First-principles data

Compound  Space group  System  Theory  Result
Mg$_4$H$_7$F  Amm2  under uniaxial strain of -1.5% in the [010] direction, other dimensions fixed  GGA-PBEsol  lowest optical phonon frequency at Γ (imaginary shown as negative) 119.2 cm-1; mean high-frequency relative permittivity 3.659; directionally averaged long-wavelength refractive index 1.913
SbGaAs$_2$  Pm  -  GGA-PBEsol  average distance from the Sb site to its 4 nearest neighbors 2.833 Å